{"compound": "delafossite CuGaO2", "space_group": "R-3m", "method": "r2SCAN", "isotropic shear modulus μ (Hill approximation) [GPa]": 65.26, "Hill-averaged Young's modulus [GPa]": 174.1, "single-crystal elastic constant C11 [GPa]": 261.1, "single-crystal elastic constant C12 [GPa]": 90.96, "single-crystal elastic constant C13 [GPa]": 107.2}
{"compound": "tetragonal NaLiPbGeS4", "space_group": "I-4", "method": "mBEEF", "electron band mass [m_e]": 0.51}
{"compound": "orthorhombic ordered In1.5Ga0.5O3", "space_group": "Cmc2_1", "system": "at a pressure of 12 GPa", "method": "HSE06", "computed E_g (direct) [eV]": 2.592}
{"compound": "tetragonal Ag2HgZrTe4", "space_group": "I-42m", "method": "r2SCAN", "crystal density [g/cc]": 6.212, "average nearest-neighbor distance ⟨d_NN⟩ [Å]": 2.788, "length of lattice vector a [Å]": 6.492, "c-axis length [Å]": 12.91, "average distance from the Zr site to its 4 nearest neighbors [Å]": 2.770}
{"compound": "Cu2CrS4", "space_group": "I-42m", "method": "r2SCAN+rVV10", "electron band mass [m_e]": 1.59}
{"compound": "SrAg2Al3", "space_group": "P6/mmm", "method": "r2SCAN", "V/N [Å³/atom]": 20.2}
{"compound": "trigonal HgBeZnTe3", "space_group": "P3m1", "method": "PET-MAD-S 1.6 (machine-learned potential)", "isotropic shear modulus μ (Hill approximation) [GPa]": 22.26, "Hill-averaged Young's modulus [GPa]": 57.45, "single-crystal elastic constant C11 [GPa]": 74.18, "single-crystal elastic constant C12 [GPa]": 28.90, "single-crystal elastic constant C13 [GPa]": 27.34, "single-crystal elastic constant C33 [GPa]": 98.39}
{"compound": "tetragonal Sr2AlNbO6", "space_group": "I4/m", "system": "uniaxial strain ε = -2.4% along [110]", "method": "BEEF-vdW", "remark": "doubtful", "E_strain [meV/atom]": 5.429, "uniaxial stress (+ tensile, − compressive) [GPa]": -5.988}
{"compound": "cubic NaKHgTe", "space_group": "F-43m", "method": "PET-OMat-S (machine-learned potential)", "lowest ω_opt(Γ) (< 0 if imaginary) [1/cm]": 41.87}
{"compound": "tetragonal Hf3Ni2Cu", "space_group": "P4/mmm", "method": "optB86b-vdW", "density of states N(E) averaged over approximately E_F ± 0.2 eV [states/eV per atom]": 1.003}
{"compound": "rhombohedral Zr2FeZn3", "space_group": "R-3m", "method": "MACE-MPA-0 (machine-learned potential)", "V/N [Å³/atom]": 16.1}
{"compound": "tetragonal MgZr2In3", "space_group": "P4/mmm", "method": "r2SCAN", "length of lattice vector a [Å]": 3.160, "c-axis length [Å]": 13.29, "crystal density [g/cc]": 6.899, "average nearest-neighbor distance ⟨d_NN⟩ [Å]": 3.138, "average distance from Zr to its 12 nearest neighbors [Å]": 3.145}
{"compound": "trigonal MoHgInF6", "space_group": "P312", "method": "HSE06", "computed VBM–CBM gap [eV]": 1.89}
{"compound": "hexagonal CsCuTe", "space_group": "P6_3/mmc", "method": "PBEsol", "Θ_D (elastic) [K]": 188.2}
{"compound": "tetragonal MoCr7", "space_group": "I4/mmm", "system": "-1% equibiaxial strain in (001)", "method": "PBEsol", "remark": "without LO-TO splitting", "highest phonon wavenumber at q = 0 (without LO–TO splitting) [1/cm]": 333}
{"compound": "Pb2Sn2Se2TeS", "space_group": "Cm", "method": "PET-OMAD-S (machine-learned potential)", "lowest ω_opt(Γ) (< 0 if imaginary) [1/cm]": 32.35}
{"compound": "monoclinic ordered In0.25Ga0.75P", "space_group": "Pm", "system": "at a pressure of 3 GPa", "method": "GFN1-xTB (tight binding)", "lowest ω_opt(Γ) (< 0 if imaginary) [1/cm]": 46.87}
{"compound": "Rb2Cd2H4ClF", "space_group": "I4/mmm", "system": "on the lattice of Rb2Mg2H4ClF", "method": "r2SCAN", "average nearest-neighbor distance ⟨d_NN⟩ [Å]": 2.319, "average distance from the Cd site to its 5 nearest neighbors [Å]": 2.117}
{"compound": "rhombohedral MgCN2", "space_group": "R-3m", "method": "HSE06", "computed VBM–CBM gap [eV]": 5.08}
{"compound": "trigonal ordered In0.5Ga0.5Se0.5Te0.5", "space_group": "P3m1", "method": "MACE-MPA-0+D3(BJ) (machine-learned potential)", "V/N [Å³/atom]": 29.8}
{"compound": "trigonal KNaTiF6", "space_group": "P312", "system": "+1% equibiaxial strain in (10-10)", "method": "LDA", "V/N [Å³/atom]": 15.3}
{"compound": "tetragonal CeSnO4", "space_group": "P4/mmm", "system": "under biaxial strain of -4.5% in the (001) plane, other dimensions fixed", "method": "rev-vdW-DF2", "computed E_g (direct) [eV]": 1.205}
{"compound": "orthorhombic HfNbN", "space_group": "Pmn2_1", "method": "PBEsol", "remark": "without LO-TO splitting", "highest phonon wavenumber at q = 0 (without LO–TO splitting) [1/cm]": 578}
{"compound": "cubic GaTaO4", "space_group": "F-43m", "system": "at the lattice parameters of GaVO4", "method": "HSE06", "computed E_g (direct) [eV]": 6.629}